Computed values

Cd$_3$SeTe$_2$ in Cm, #8 by PBE+D3 => energy relative to the Cm order with 39% unlike pairs -1.251 meV/atom
ordered InSe$_{0.5}$S$_{0.5}$ in Cm, #8 by PBEsol+D3(BJ) (remark: doubtful: it includes the strain energy of another functional's geometry) => energy relative to the Cm order with 39% unlike pairs 1.993 meV/atom
GaAl$_2$As$_3$ (gallium aluminum arsenide) in Cm, #8 by r²SCAN+D3(BJ) (remark: doubtful: it includes the strain energy of another functional's geometry) => energy relative to the Cm order with 39% unlike pairs 0.824 meV/atom